Formula; Space group; Theory; Volume per atom [Å³ per atom]
Mg2Cd2Te3Se; C2; PET-MAD-S 1.6 (machine-learned potential); 32.6